epsilon-TiO
functional: r2SCAN, Reuss's bound at 300 K
r2SCAN Reuss-averaged bulk modulus at 300 K: 223.7 GPa